When a neutral Se vacancy (site 2 of 2) in Cd6SSe2Te3 in Cm (36-atom cell) is calculated with r2SCAN, the mean outward relaxation of the nearest neighbours around the defect is -0.186 Å and the largest displacement of a host atom is 0.901 Å. When Pt substituting for Pd (next to 12 Pd) in WPd4 in R-3m (1 in 28) is calculated with r2SCAN, the electronic DOS in a window of about ±0.4 eV centered on the Fermi energy is 1.056 states/eV per atom. We ran GAM on AgAu11Zn6Ga12 in P31m and found that its electronic DOS in a window of about ±0.4 eV centered on the Fermi energy is 0.366 states/eV per atom. We ran r2SCAN+D3(BJ) on a freestanding sheet of In2Ga2Se3Te in Pm (1L) and found that its energy of cleavage is 0.19 J m⁻². We ran r2SCAN on YZn6Ga2 in P4/mmm and found that its electronic DOS in a window of about ±0.4 eV centered on the Fermi energy is 0.222 states/eV per atom. When Ba2YO3F in P4/nmm is calculated with BLYP, the B0 is 75 GPa. When a neutral In-on-Ga antisite (site 1 of 6) in InGa6As6Sb in Cm (42-atom cell, from the pure elements) is calculated with HSE06 (remark: doubtful: it includes the strain energy of another functional's geometry), the ΔEf is 0.64 eV. When TiIrZn2 in F-43m is calculated with optB88-vdW, the electronic DOS in a window of about ±0.4 eV centered on the Fermi energy is 0.656 states/eV per atom.